Dy$_{2}$Be$_{2}$GeO$_{7}$ (P-42$_{1}$m, No. 113), (101) face, Dy termination above O, from the bulk band edges
functional: r2SCAN
remark: 4f levels left out
CBM depth below vacuum: 1.50 eV

CuPt$_{2}$S$_{4}$ (P2/m, No. 10), (10-1) face, Cu termination above 2 S, from the bulk band edges
functional: HSE06
CBM depth below vacuum: 5.21 eV